- the first transition state in the aqueous cleavage of the Si-N bond of Si(OSiH3)(NH2)2-NHSiH3 (a cluster model of silicon oxynitride) by H2F3⁻, 3 further explicit waters, etchant at 1 mol/L, associative path; at this point: Si-F forms: ωB97M-V/SMD//B3LYP-D4 Wiberg index of the scissile Si–N bond to the leaving group 0.82, intrinsic atomic orbital partial charge on the central silicon atom 1.81 e, IAO partial charge of the leaving nitrogen atom -1.18 e, Wiberg bond index (WBI) for the incipient Si–F bond 0.15
- third intermediate in the aqueous cleavage of the Si-N bond of Si(NH2)2-NH in the ring Si(NH2)2NH(SiH2NH) (a cluster model of silicon nitride) by water (helped by H3PO4), 3 further explicit waters, etchant at 1 mol/L, associative path; at this point: adduct: ωB97M-V/SMD//B3LYP-D4 Wiberg index of the scissile Si–N bond to the leaving group 0.59, IAO partial charge of the leaving nitrogen atom -1.16 e
- second intermediate for Si-N bond breaking in Si3N4 wet etching by aqueous HF (cluster model SiF<sub>3</sub>-NHSiH<sub>3</sub>), 1 further explicit water, etchant at 1 mol/L, associative path; at this point: adduct: ωB97M-V/SMD//B3LYP-D4 Wiberg index of the scissile Si–N bond to the leaving group 0.47, intrinsic atomic orbital partial charge on the central silicon atom 2.07 e, IAO partial charge of the leaving nitrogen atom -0.96 e
- second intermediate in the aqueous cleavage of the Si-N bond of Si(CH3)2(NH2)-NHSiH3 (a cluster model of SiCN) by HF with HCl, 3 further explicit waters, etchant at 1 mol/L, its parts already together, associative path; at this point: adduct: ωB97M-V/SMD//B3LYP-D4 Wiberg index of the scissile Si–N bond to the leaving group 0.46, intrinsic atomic orbital partial charge on the central silicon atom 1.64 e, IAO partial charge of the leaving nitrogen atom -0.94 e, Si-F Wiberg bond order (new bond) 0.57
- first transition state in aqueous cleavage of the Si-N bond of SiF3-NHSi(OH)3 (cluster model of silicon nitride) by F⁻, 3 further explicit waters, etchant at 1 mol/L, associative path; at this point: Si-F forms: ωB97M-V/SMD//B3LYP-D4 Wiberg index of the scissile Si–N bond to the leaving group 0.84, intrinsic atomic orbital partial charge on the central silicon atom 2.05 e, IAO partial charge of the leaving nitrogen atom -1.24 e, Wiberg bond index (WBI) for the incipient Si–F bond 0.10
- sixth transition state in the aqueous cleavage of the Si-N bond of Si(NH2)2(OH)-N(SiH3)2 (a cluster model of silicon nitride) by two HF, 3 further explicit waters, etchant at 1 mol/L, its parts already together, associative path; at this point: Si-N breaks: ωB97M-V/SMD//B3LYP-D4 Wiberg index of the scissile Si–N bond to the leaving group 0.12, intrinsic atomic orbital partial charge on the central silicon atom 1.88 e, IAO partial charge of the leaving nitrogen atom -1.15 e
- intermediate 3 for the H<sub>2</sub>PO<sub>4</sub>⁻-mediated scission of the Si–N bond in Si(NH<sub>2</sub>)<sub>2</sub>F–N(SiH<sub>3</sub>)<sub>2</sub> (model cluster for SiNₓ) in water, 3 further explicit waters, etchant at 1 mol/L, associative path; at this point: adduct: ωB97M-V/SMD//B3LYP-D4 Wiberg index of the scissile Si–N bond to the leaving group 0.60, intrinsic atomic orbital partial charge on the central silicon atom 1.78 e, IAO partial charge of the leaving nitrogen atom -1.32 e
- TS3 (Si–N bond cleavage by HF, Si nitride model cluster Si(NH<sub>2</sub>)<sub>2</sub>(OH)-NHSiH<sub>3</sub>, aqueous phase), 4 further explicit waters, etchant at 1 mol/L, associative path; at this point: 2 H transfers: ωB97M-V/SMD//B3LYP-D4 Wiberg index of the scissile Si–N bond to the leaving group 0.44, intrinsic atomic orbital partial charge on the central silicon atom 1.82 e, IAO partial charge of the leaving nitrogen atom -0.94 e